DFT results

With RPBE//r²SCAN+rVV10, we obtain for the etch step *Ga + *OH + HCl(g) → *Ga-Cl + H2O(g) (HCl turning OH into H2O) on GaN(10-10), with one OH on each top Ga and one H on each top N (0.99 nm² cell) (remark: not checked against measurements) a reaction energy (from the separated reactants to the separated products) of -0.45 eV, a reaction energy (from the separated reactants to the adsorbed products, before desorption) of -0.58 eV and a desorption energy of the gaseous product of 0.13 eV. Calculations on CO2* on F-precovered Ir(111), 13.6 F nm⁻² (slab cell with a surface area of 1.03 nm²) with RPBE//rev-vdW-DF2 (remark: the same calculation in rev-vdW-DF2 missed its lab check on clean surfaces) yield an adsorption energy (negative if bound) of 0.08 eV. Calculations on a C atom (in C8H24N4Ta; bonded to 3 H and N; one of 8 alike) of reacted Ta(NMe2)5 (split into C8H24N4Ta (on O) and C2H6N (on Si)) on surface of dried amorphous SiO2, with exposed Si atoms under strain and 1.4 free OH per square nanometre (adsorbate coverage of 0.69 per nm²) with r²SCAN ΔSCF on r²SCAN+rVV10 geometries (remark: its lab check passed, but had no case like this; one small patch, and a learned potential made the glass; the surface is metastable, as it has a lower form; other products may be lower) yield a core-level C 1s binding energy (from the vacuum level of the adsorbate-free surface, calibrated to one measured line) of 290.87 eV. With ωB97M-V//ωB97X-D3(BJ), we obtain for cleavage of free InHCl⁺ into InCl and H with the charge retained on the H fragment (remark: not checked against measurements) a dissociation energy at 0 K of 6.91 eV. With LAK + Boltzmann transport with a constant relaxation time, we obtain for La6Pd13Zn4 in Im-3m (DFT-r2SCAN optimised crystal structure) (remark: the same calculation in r2SCAN missed its lab check on Hall coefficients for a constant mean free path) an ordinary weak-field Hall coefficient at 295 K (negative if electron-like) of 4.89 ×10⁻¹⁰ m³/C. Calculations on L12 Al3Lu(111) with a flat, clean surface (surface unit cell of area 120 Å²) with r2SCAN meta-GGA (remark: not checked against measurements) yield a fraction of reflected electrons that keep their in-plane wavevector of 1 and a fraction of electrons reflected into another band of 0.31. Calculations on an O atom (neighbours Zn at 1.92 Å (which has 3 O), Zn at 1.96 Å (4 O), Zn at 2.03 Å (4 O), Zn at 2.06 Å (5 O); 2.75 Å from the defect) at an O vacancy (charge +2; the missing O was bonded to 1 In and 3 Zn; nearest metals In at 2.3 Å, Zn at 2.4 Å, Zn at 2.5 Å, Zn at 2.7 Å and Zn at 3.3 Å) in amorphous ternary oxide containing indium and zinc in a mole ratio of 1 to 2 with r²SCAN ΔSCF (remark: not checked against measurements; a learned potential made the glass; without the cell's charged background, about 0.2 eV higher per unit of positive charge) yield a core-level O 1s binding-energy shift (relative to its element's mean in the defect-free film) of 0.52 eV. With BEEF-vdW on rev-vdW-DF2 geometries, we obtain for an ordered monolayer of the amine C18H39N (R-NH2 → RNH2*, R = octadecyl) on bare (101)-oriented anatase TiO2 substrate (remark: this kind of calculation missed its lab check) a packing density with the lowest energy per molecule (out of 2.58, 3.45 and 5.17) of 2.58 molecules/nm².